Calculated properties

Calculations on an isolated In adatom on F-covered Si(111) (F bound 1:1 to the top-layer Si atoms) with transition-state theory on HSE06//r²SCAN+rVV10 with r²SCAN+rVV10's prefactor (remark: the same calculation in r2SCAN+rVV10 missed its lab check on barriers; the program warned about an electronic state; an idealized termination; only a scale, as the barrier is under 3 kT) yield a hop frequency per pathway in the easiest direction at 100 °C of 7.7e+10 s⁻¹, a hop frequency per pathway in the easiest direction at 250 °C of 1.7e+11 s⁻¹ and a hop frequency per pathway in the easiest direction at 400 °C of 2.6e+11 s⁻¹. Calculations on a single Ti atom adsorbed on Ir(111) at a biaxial strain of −3% with transition-state theory on PBEsol with r²SCAN+rVV10's prefactor (remark: not checked against measurements) yield a hop frequency per pathway in the easiest direction at 25 °C of 6.3e+06 s⁻¹, a hop frequency per pathway in the easiest direction at 100 °C of 9e+07 s⁻¹, a hop frequency per pathway in the easiest direction at 250 °C of 1.9e+09 s⁻¹ and a hop frequency per pathway in the easiest direction at 400 °C of 1e+10 s⁻¹. Calculations on a single Al adatom on Au(111) under 3% of biaxial tension with transition-state theory on RPBE with r²SCAN+rVV10's prefactor (remark: not checked against measurements; the search for paths was incomplete; the adatom is metastable, as it's lower once it enters or rearranges the surface; a saddle lies slightly off the traced path; only a scale, as the barrier is under 3 kT) yield a hop frequency per pathway in the easiest direction at 400 °C of 5e+11 s⁻¹. With transition-state theory on r²SCAN+rVV10, we obtain for an isolated Co adatom on Ag(100) (remark: this method missed its lab check on barriers) a hop frequency per pathway in the easiest direction at 25 °C of 8.2 s⁻¹, a hop frequency per pathway in the easiest direction at 100 °C of 1800 s⁻¹, a hop frequency per pathway in the easiest direction at 250 °C of 830000 s⁻¹ and a hop frequency per pathway in the easiest direction at 400 °C of 2.5e+07 s⁻¹. With transition-state theory on RPBE with r²SCAN+rVV10's prefactor, we obtain for a single Ag atom adsorbed on Mo(110) at a biaxial strain of −1.5% (remark: not checked against measurements; only a scale, as the barrier is under 3 kT) a hop frequency per pathway in the easiest direction at 250 °C of 3.6e+10 s⁻¹ and a hop frequency per pathway in the easiest direction at 400 °C of 7.1e+10 s⁻¹. Calculations on an isolated Mn adatom on Pt(100) with transition-state theory on r²SCAN+rVV10 (remark: this method missed its lab check on barriers) yield a hop frequency per pathway in the easiest direction at 25 °C of 0.0024 s⁻¹, a hop frequency per pathway in the easiest direction at 100 °C of 2.7 s⁻¹, a hop frequency per pathway in the easiest direction at 250 °C of 8300 s⁻¹ and a hop frequency per pathway in the easiest direction at 400 °C of 710000 s⁻¹. Calculations on an isolated Cr adatom on Cu(110) with transition-state theory on RPBE with r²SCAN+rVV10's prefactor (remark: the same calculation in r2SCAN+rVV10 missed its lab check on barriers; only a scale, as the barrier is under 3 kT) yield a hop frequency per pathway in the easiest direction at 400 °C of 1.2e+11 s⁻¹. Calculations on Ti single adatom on one-layer WS2, 3% biaxial stretch with transition-state theory on HSE06//r²SCAN+rVV10 with r²SCAN+rVV10's prefactor (remark: the same calculation in r2SCAN+rVV10 missed its lab check on barriers; the program warned about an electronic state; may depend on the cell and k-mesh) yield a hop frequency per pathway in the easiest direction at 25 °C of 870000 s⁻¹, a hop frequency per pathway in the easiest direction at 100 °C of 2e+07 s⁻¹, a hop frequency per pathway in the easiest direction at 250 °C of 7.3e+08 s⁻¹ and a hop frequency per pathway in the easiest direction at 400 °C of 5.4e+09 s⁻¹. Calculations on an isolated Mg adatom on W(100) with transition-state theory on r²SCAN+rVV10 (remark: this method missed its lab check on barriers; the slab's magnetism may be an artefact) yield a hop frequency per pathway in the easiest direction at 25 °C of 5400 s⁻¹, a hop frequency per pathway in the easiest direction at 100 °C of 340000 s⁻¹, a hop frequency per pathway in the easiest direction at 250 °C of 3.9e+07 s⁻¹ and a hop frequency per pathway in the easiest direction at 400 °C of 5.4e+08 s⁻¹. Calculations on an isolated Mn adatom on Al(110) with transition-state theory on PBEsol with r²SCAN+rVV10's prefactor (remark: the same calculation in r2SCAN+rVV10 missed its lab check on barriers; the adatom is metastable, as it's lower once it enters or rearranges the surface) yield a hop frequency per pathway in the easiest direction at 25 °C of 2100 s⁻¹, a hop frequency per pathway in the easiest direction at 100 °C of 160000 s⁻¹, a hop frequency per pathway in the easiest direction at 250 °C of 2.1e+07 s⁻¹ and a hop frequency per pathway in the easiest direction at 400 °C of 3.2e+08 s⁻¹. With transition-state theory on PBEsol with r²SCAN+rVV10's prefactor, we obtain for an isolated S adatom on Ta(100) (remark: the same calculation in r2SCAN+rVV10 missed its lab check on barriers) a hop frequency per pathway in the easiest direction at 25 °C of 4.7e-13 s⁻¹, a hop frequency per pathway in the easiest direction at 100 °C of 5.3e-08 s⁻¹, a hop frequency per pathway in the easiest direction at 250 °C of 0.031 s⁻¹ and a hop frequency per pathway in the easiest direction at 400 °C of 49 s⁻¹. With transition-state theory on r²SCAN+rVV10, we obtain for Ag adatom (single, isolated) on monolayer h-BN (remark: this method missed its lab check on barriers; the search for paths was incomplete; the prefactor is assumed, and may be tenfold off; only a scale, as the barrier is under 3 kT) a hop frequency per pathway in the easiest direction at 25 °C of 5.1e+12 s⁻¹, a hop frequency per pathway in the easiest direction at 100 °C of 6.7e+12 s⁻¹, a hop frequency per pathway in the easiest direction at 250 °C of 9.8e+12 s⁻¹ and a hop frequency per pathway in the easiest direction at 400 °C of 1.3e+13 s⁻¹. Calculations on an isolated Ti adatom on Ru(10-10) with transition-state theory on RPBE with PBEsol's prefactor (remark: the same calculation in r2SCAN+rVV10 missed its lab check on barriers; the program warned about an electronic state; the slab's magnetism may be an artefact; only a scale, as the barrier is under 3 kT) yield a hop frequency per pathway in the easiest direction at 250 °C of 4.4e+11 s⁻¹ and a hop frequency per pathway in the easiest direction at 400 °C of 7.1e+11 s⁻¹. With transition-state theory on r²SCAN+rVV10, we obtain for one V atom adsorbed on O-covered TiN(111) (1 ML O at the positions of the next N plane) (remark: this method missed its lab check on barriers; functionals disagree on its spin; an idealized termination) a hop frequency per pathway in the easiest direction at 25 °C of 0.39 s⁻¹, a hop frequency per pathway in the easiest direction at 100 °C of 170 s⁻¹, a hop frequency per pathway in the easiest direction at 250 °C of 180000 s⁻¹ and a hop frequency per pathway in the easiest direction at 400 °C of 8.2e+06 s⁻¹. With transition-state theory on rev-vdW-DF2 with r²SCAN+rVV10's prefactor, we obtain for the Si adatom on single-layer 1T-HfSe2 (remark: the same calculation in r2SCAN+rVV10 missed its lab check on barriers) a hop frequency per pathway in the easiest direction at 25 °C of 2700 s⁻¹, a hop frequency per pathway in the easiest direction at 100 °C of 200000 s⁻¹, a hop frequency per pathway in the easiest direction at 250 °C of 2.8e+07 s⁻¹ and a hop frequency per pathway in the easiest direction at 400 °C of 4.3e+08 s⁻¹. Calculations on Ag single adatom on one-layer WSe2, 1.5% biaxial stretch with transition-state theory on HSE06//r²SCAN+rVV10 with r²SCAN+rVV10's prefactor (remark: the same calculation in r2SCAN+rVV10 missed its lab check on barriers; only a scale, as the barrier is under 3 kT) yield a hop frequency per pathway in the easiest direction at 25 °C of 1.6e+11 s⁻¹, a hop frequency per pathway in the easiest direction at 100 °C of 2.2e+11 s⁻¹, a hop frequency per pathway in the easiest direction at 250 °C of 3.3e+11 s⁻¹ and a hop frequency per pathway in the easiest direction at 400 °C of 4.1e+11 s⁻¹.